Relaxed structures from a DFT study of a vacancy of O next to a vacancy of Si in Si2N2O (Cmc21)

They can include metastable forms and reference structures, such as a clean host or a free molecule. Learned potentials proposed many of the starting structures, and made any amorphous part.

A periodic cell (N64O31Si63, charge -2), relaxed in DD-r2SCAN (31.1% exact exchange):
158
Lattice="-4.4162 -8.2106 -9.6588 4.4162 8.2106 -9.6588 13.2486 2.7369 0" pbc="T T T"
N 11.31 2.062 -17.664
N 1.916 -0.692 -17.646
N 6.36 2.076 -17.647
O 8.844 1.143 -17.144
O 13.24 3.875 -17.139
Si 1.545 0.815 -16.911
Si 7.282 0.83 -16.904
Si 10.41 0.828 -16.881
Si 11.667 3.553 -16.869
N 10.8 0.661 -15.25
N 2.497 -2.065 -15.236
N 1.957 0.679 -15.246
N 6.9 0.697 -15.24
N 2.478 3.422 -15.238
N 6.328 3.435 -15.226
N 11.295 3.406 -15.236
O 8.825 4.332 -14.857
O 0.019 -1.108 -14.838
O 8.828 -1.127 -14.76
O 4.423 1.602 -14.67
Si 1.546 -0.831 -14.537
Si 7.275 -0.811 -14.495
Si 10.393 -0.803 -14.463
Si 2.86 1.926 -14.532
Si 6.001 1.93 -14.476
Si 7.308 4.657 -14.496
Si 11.692 1.93 -14.405
Si 10.394 4.644 -14.415
N 2.468 -3.432 -12.83
N 6.354 -3.408 -12.838
N 1.95 -0.699 -12.841
N 6.904 -0.663 -12.829
N 10.685 -0.746 -12.79
N 11.489 1.905 -12.815
N 2.455 2.08 -12.837
N 6.382 2.067 -12.819
N 6.935 4.811 -12.825
N 10.628 4.867 -12.845
N 15.192 7.537 -12.819
O -0.021 -4.345 -12.31
O 4.414 -1.596 -12.33
O 8.873 1.138 -12.301
O 4.436 3.842 -12.301
O 8.803 6.788 -12.22
Si -1.596 -4.657 -12.068
Si 1.534 -4.663 -12.071
Si 2.871 -1.975 -12.068
Si 5.995 -1.906 -12.089
Si 7.331 0.834 -12.074
Si 10.489 0.876 -12.085
Si 2.869 3.603 -12.051
Si 6.028 3.571 -12.07
Si 7.293 6.323 -12.056
Si 10.368 6.261 -12.085
Si 1.965 0.733 -12.031
N -1.94 -4.806 -10.395
N 1.921 -4.785 -10.407
N 6.888 -4.798 -10.427
N 2.515 -2.058 -10.408
N 6.344 -2.057 -10.424
N 1.973 0.664 -10.392
N 6.9 0.675 -10.419
N 10.773 0.688 -10.387
N 2.48 3.417 -10.402
N 6.376 3.417 -10.405
N 6.882 6.132 -10.399
N 10.728 6.198 -10.39
N 11.334 8.918 -10.4
N 15.193 8.888 -10.419
N 11.539 3.487 -10.183
O 0.003 -6.611 -9.878
O 4.415 -3.885 -9.898
O 8.831 -1.154 -9.901
O 4.422 1.614 -9.905
O 8.877 4.337 -9.907
O 4.41 7.078 -9.906
O 13.243 7.097 -9.891
O 0.032 -1.267 -9.84
Si -1.565 -6.3 -9.656
Si 1.567 -6.294 -9.652
Si 5.984 -3.561 -9.663
Si 7.276 -0.825 -9.666
Si 10.397 -0.795 -9.671
Si 6.005 1.916 -9.665
Si 11.714 1.971 -9.681
Si 7.337 4.644 -9.66
Si 10.497 4.618 -9.71
Si 5.977 7.37 -9.656
Si 11.659 7.386 -9.666
Si 16.098 10.132 -9.657
Si 2.855 -3.569 -9.648
Si 1.543 -0.873 -9.627
Si 2.874 1.947 -9.611
Si 14.795 7.402 -9.649
N -1.932 -6.167 -7.986
N 2.466 -3.401 -7.993
N 6.363 -3.419 -8.015
N 1.96 -0.66 -7.987
N 6.888 -0.675 -8.013
N 10.735 -0.703 -7.986
N 2.483 2.067 -7.972
N 6.355 2.053 -7.998
N 6.925 4.788 -7.991
N 10.716 4.816 -7.962
N 11.315 7.55 -7.988
N 15.194 7.536 -7.998
N 11.373 1.996 -7.944
O -0.011 -4.345 -7.477
O 4.422 -1.608 -7.51
O 8.834 1.13 -7.477
O 4.423 3.87 -7.479
O 13.25 3.895 -7.459
O 8.823 6.676 -7.464
Si -1.58 -4.651 -7.256
Si 5.992 3.557 -7.251
Si 11.664 3.557 -7.31
Si 1.556 -4.642 -7.234
Si 2.867 -1.906 -7.232
Si 5.991 -1.927 -7.246
Si 1.547 0.828 -7.224
Si 7.275 0.809 -7.241
Si 10.406 0.817 -7.246
Si 2.854 3.578 -7.217
Si 7.28 6.296 -7.248
Si 10.387 6.305 -7.25
N 6.367 -2.067 -5.617
N 2.48 -2.049 -5.576
N 1.935 0.674 -5.566
N 6.901 0.668 -5.581
N 10.747 0.674 -5.565
N 2.476 3.41 -5.564
N 6.356 3.406 -5.585
N 11.317 3.425 -5.601
N 10.745 6.18 -5.57
O -0.01 -1.146 -5.082
O 4.418 1.602 -5.076
O 8.836 4.331 -5.053
O 8.826 -1.152 -5.04
Si 11.676 1.927 -4.857
Si 10.409 4.658 -4.854
Si 7.243 -0.856 -4.81
Si 1.55 -0.829 -4.82
Si 10.377 -0.815 -4.826
Si 2.855 1.911 -4.816
Si 5.985 1.898 -4.831
Si 7.274 4.637 -4.838
N 1.886 -0.698 -3.152
N 6.885 -0.653 -3.159
N 2.501 2.027 -3.15
N 6.351 2.066 -3.167
N 11.318 2.065 -3.18
O 8.835 1.155 -2.653
O 13.249 3.891 -2.643
Si 1.561 0.811 -2.407
Si 7.264 0.818 -2.415
Si 10.394 0.84 -2.419
Si 11.686 3.565 -2.427
N 1.936 0.665 -0.742

A periodic cell (N64O31Si63, net moment 2 μB), relaxed in r2SCAN:
158
Lattice="-4.4423 -8.2515 -9.7119 4.4423 8.2515 -9.7119 13.327 2.7505 0" pbc="T T T"
N 11.389 2.069 -17.757
N 1.933 -0.69 -17.746
N 6.378 2.073 -17.742
O 8.888 1.172 -17.239
O 13.322 3.91 -17.247
Si 1.56 0.826 -17.009
Si 7.319 0.834 -16.993
Si 10.46 0.841 -16.986
Si 11.746 3.576 -16.987
N 2.508 -2.074 -15.322
N 1.938 0.683 -15.325
N 6.943 0.69 -15.318
N 10.847 0.691 -15.325
N 2.498 3.445 -15.325
N 6.367 3.443 -15.312
N 11.384 3.428 -15.326
O 8.889 4.321 -14.862
O 0.006 -1.161 -14.791
O 8.891 -1.145 -14.808
O 4.438 1.585 -14.791
Si 1.568 -0.837 -14.6
Si 7.319 -0.823 -14.568
Si 10.463 -0.803 -14.559
Si 2.872 1.936 -14.62
Si 6.02 1.929 -14.564
Si 7.341 4.67 -14.567
Si 11.752 1.955 -14.531
Si 10.468 4.655 -14.511
N 2.503 -3.462 -12.9
N 6.383 -3.434 -12.899
N 1.976 -0.709 -12.901
N 6.944 -0.677 -12.893
N 10.82 -0.67 -12.876
N 11.47 1.992 -12.855
N 2.485 2.094 -12.912
N 6.373 2.068 -12.888
N 6.958 4.823 -12.891
N 10.843 4.841 -12.91
N 15.258 7.575 -12.895
O -0.004 -4.336 -12.385
O 4.444 -1.592 -12.398
O 8.876 1.18 -12.379
O 4.443 3.898 -12.385
O 8.884 6.716 -12.35
Si -1.576 -4.665 -12.131
Si 1.558 -4.694 -12.135
Si 2.901 -1.998 -12.129
Si 6.027 -1.925 -12.144
Si 2.024 0.735 -12.096
Si 7.314 0.834 -12.136
Si 10.448 0.86 -12.121
Si 2.873 3.632 -12.12
Si 6.03 3.588 -12.139
Si 7.335 6.34 -12.132
Si 10.461 6.274 -12.147
N -1.944 -4.816 -10.457
N 1.933 -4.818 -10.461
N 6.947 -4.819 -10.473
N 2.529 -2.08 -10.461
N 6.373 -2.07 -10.469
N 6.933 0.677 -10.466
N 2.495 3.44 -10.457
N 6.38 3.434 -10.462
N 6.94 6.178 -10.46
N 11.396 8.946 -10.458
N 15.264 8.935 -10.47
N 1.978 0.672 -10.445
N 10.806 0.686 -10.448
N 10.785 6.215 -10.445
N 11.521 3.481 -10.277
O -0.002 -6.658 -9.956
O 4.445 -3.928 -9.963
O 8.875 -1.168 -9.971
O 4.438 1.598 -9.969
O 8.89 4.327 -9.985
O 4.44 7.086 -9.968
O 13.318 7.095 -9.96
O 0.028 -1.239 -9.948
Si -1.573 -6.331 -9.711
Si 1.57 -6.333 -9.706
Si 2.879 -3.601 -9.697
Si 6.017 -3.585 -9.712
Si 1.57 -0.878 -9.686
Si 7.307 -0.833 -9.709
Si 10.442 -0.826 -9.709
Si 6.022 1.923 -9.71
Si 11.785 1.906 -9.731
Si 2.89 1.963 -9.663
Si 7.331 4.669 -9.716
Si 10.463 4.685 -9.737
Si 6.011 7.415 -9.714
Si 11.739 7.423 -9.714
Si 14.877 7.437 -9.701
Si 16.199 10.175 -9.714
N -1.939 -6.186 -8.032
N 2.498 -3.43 -8.032
N 6.385 -3.436 -8.045
N 1.953 -0.677 -8.03
N 6.945 -0.686 -8.039
N 10.804 -0.688 -8.033
N 11.431 2.041 -8.026
N 2.5 2.079 -8.014
N 6.376 2.061 -8.036
N 6.958 4.811 -8.037
N 10.806 4.819 -8.031
N 11.394 7.576 -8.03
N 15.263 7.575 -8.033
O -0.006 -4.335 -7.532
O 4.448 -1.593 -7.548
O 8.883 1.171 -7.535
O 4.443 3.914 -7.535
O 13.331 3.919 -7.537
O 8.886 6.678 -7.524
Si -1.578 -4.665 -7.295
Si 1.565 -4.668 -7.276
Si 2.886 -1.922 -7.271
Si 6.019 -1.932 -7.275
Si 1.564 0.83 -7.267
Si 7.315 0.821 -7.279
Si 10.454 0.835 -7.289
Si 2.871 3.6 -7.263
Si 6.016 3.576 -7.287
Si 11.754 3.578 -7.303
Si 7.322 6.326 -7.291
Si 10.46 6.334 -7.286
N 2.511 -2.065 -5.602
N 6.386 -2.08 -5.617
N 1.935 0.685 -5.598
N 6.944 0.673 -5.607
N 10.819 0.688 -5.61
N 2.504 3.444 -5.594
N 6.381 3.424 -5.612
N 11.395 3.436 -5.618
N 10.827 6.191 -5.607
O 0.002 -1.167 -5.106
O 8.881 -1.163 -5.105
O 4.436 1.593 -5.11
O 8.89 4.341 -5.107
Si 10.439 -0.815 -4.862
Si 6.01 1.907 -4.856
Si 11.759 1.925 -4.864
Si 7.319 4.655 -4.868
Si 10.465 4.673 -4.866
Si 7.299 -0.851 -4.844
Si 1.572 -0.833 -4.846
Si 2.869 1.927 -4.847
N 1.931 -0.685 -3.173
N 6.943 -0.687 -3.174
N 2.501 2.072 -3.172
N 6.369 2.057 -3.18
N 11.387 2.068 -3.187
O 8.875 1.172 -2.679
O 13.328 3.916 -2.68
Si 1.57 0.827 -2.424
Si 7.304 0.813 -2.427
Si 10.441 0.844 -2.429
Si 11.759 3.578 -2.433
N 1.935 0.682 -0.747

A periodic cell (N64O31Si63, charge -1, net moment 1 μB), relaxed in r2SCAN:
158
Lattice="-4.4423 -8.2515 -9.7119 4.4423 8.2515 -9.7119 13.327 2.7505 0" pbc="T T T"
N 1.934 -0.689 -17.741
N 6.39 2.082 -17.741
N 11.386 2.075 -17.739
O 8.897 1.171 -17.229
O 13.32 3.91 -17.23
Si 1.557 0.827 -17.001
Si 7.328 0.839 -16.992
Si 10.471 0.842 -16.954
Si 11.742 3.575 -16.942
N 2.525 -2.068 -15.321
N 1.959 0.689 -15.324
N 6.941 0.693 -15.321
N 10.856 0.681 -15.302
N 11.385 3.432 -15.285
N 2.503 3.45 -15.323
N 6.368 3.45 -15.308
O 8.881 -1.152 -14.853
O 0.02 -1.134 -14.87
O 8.888 4.339 -14.914
O 4.448 1.597 -14.771
Si 1.564 -0.832 -14.611
Si 7.319 -0.824 -14.578
Si 2.88 1.942 -14.615
Si 6.033 1.935 -14.558
Si 7.355 4.676 -14.57
Si 10.452 -0.814 -14.545
Si 11.768 1.948 -14.451
Si 10.461 4.668 -14.467
N 2.49 -3.451 -12.901
N 6.384 -3.431 -12.905
N 10.743 -0.753 -12.861
N 1.973 -0.701 -12.907
N 6.948 -0.678 -12.901
N 2.484 2.102 -12.909
N 6.402 2.071 -12.887
N 6.982 4.831 -12.889
N 10.699 4.878 -12.869
N 15.275 7.586 -12.894
N 11.549 1.927 -12.828
O -0.022 -4.341 -12.385
O 4.444 -1.592 -12.402
O 8.91 1.155 -12.379
O 4.46 3.891 -12.385
O 8.85 6.838 -12.307
Si 10.518 0.854 -12.155
Si 10.422 6.318 -12.162
Si -1.599 -4.684 -12.136
Si 1.541 -4.681 -12.136
Si 2.896 -1.987 -12.133
Si 6.029 -1.921 -12.147
Si 2.007 0.742 -12.099
Si 7.357 0.831 -12.141
Si 2.887 3.638 -12.118
Si 6.054 3.589 -12.141
Si 7.329 6.358 -12.126
N -1.943 -4.832 -10.453
N 1.924 -4.805 -10.461
N 6.94 -4.818 -10.471
N 2.534 -2.07 -10.463
N 6.371 -2.07 -10.47
N 6.944 0.675 -10.471
N 10.812 0.668 -10.45
N 2.504 3.448 -10.455
N 6.391 3.432 -10.463
N 6.923 6.171 -10.457
N 10.778 6.245 -10.452
N 15.269 8.943 -10.465
N 11.412 8.968 -10.457
N 1.979 0.678 -10.448
N 11.537 3.483 -10.298
O 4.444 -3.924 -9.955
O 8.876 -1.187 -9.958
O 4.444 1.601 -9.971
O 8.897 4.34 -9.983
O 4.434 7.094 -9.953
O 13.323 7.104 -9.958
O 0.004 -6.665 -9.943
O 0.033 -1.241 -9.939
Si 11.78 1.905 -9.761
Si 10.481 4.694 -9.781
Si -1.57 -6.338 -9.708
Si 1.574 -6.325 -9.704
Si 2.877 -3.592 -9.698
Si 6.018 -3.582 -9.701
Si 1.569 -0.872 -9.687
Si 7.312 -0.835 -9.71
Si 10.445 -0.83 -9.718
Si 6.032 1.92 -9.717
Si 2.895 1.967 -9.665
Si 7.34 4.67 -9.716
Si 6.007 7.412 -9.705
Si 11.74 7.435 -9.72
Si 14.882 7.445 -9.693
Si 16.193 10.184 -9.695
N 10.818 4.825 -8.057
N -1.938 -6.191 -8.029
N 2.493 -3.421 -8.033
N 6.391 -3.439 -8.037
N 1.963 -0.671 -8.033
N 6.941 -0.683 -8.043
N 10.804 -0.694 -8.034
N 11.429 2.041 -8.042
N 2.501 2.08 -8.017
N 6.38 2.062 -8.041
N 6.96 4.811 -8.036
N 11.396 7.585 -8.034
N 15.269 7.58 -8.027
O -0.005 -4.341 -7.529
O 4.452 -1.594 -7.546
O 8.885 1.167 -7.542
O 4.443 3.909 -7.534
O 13.333 3.916 -7.536
O 8.889 6.678 -7.538
Si -1.579 -4.666 -7.296
Si 1.568 -4.664 -7.272
Si 2.89 -1.918 -7.269
Si 6.026 -1.935 -7.267
Si 1.566 0.831 -7.268
Si 7.318 0.82 -7.282
Si 10.46 0.835 -7.302
Si 2.869 3.601 -7.256
Si 6.017 3.576 -7.29
Si 11.75 3.578 -7.325
Si 7.327 6.327 -7.291
Si 10.465 6.333 -7.304
N 2.504 -2.06 -5.603
N 6.398 -2.074 -5.62
N 1.937 0.68 -5.599
N 6.954 0.682 -5.609
N 10.815 0.693 -5.616
N 2.5 3.431 -5.592
N 6.381 3.43 -5.615
N 11.388 3.441 -5.633
N 10.816 6.193 -5.618
O -0.008 -1.161 -5.129
O 8.885 -1.157 -5.087
O 4.444 1.591 -5.118
O 8.887 4.334 -5.097
Si 10.444 -0.809 -4.86
Si 6.016 1.911 -4.858
Si 11.752 1.934 -4.875
Si 7.316 4.661 -4.867
Si 10.463 4.677 -4.873
Si 1.56 -0.835 -4.849
Si 7.297 -0.847 -4.838
Si 2.875 1.918 -4.845
N 1.885 -0.7 -3.17
N 6.939 -0.652 -3.175
N 2.524 2.035 -3.168
N 6.376 2.077 -3.182
N 11.395 2.076 -3.192
O 8.888 1.189 -2.678
O 13.326 3.934 -2.666
Si 1.566 0.819 -2.421
Si 7.312 0.835 -2.429
Si 10.452 0.853 -2.426
Si 11.759 3.586 -2.43
N 1.938 0.672 -0.745
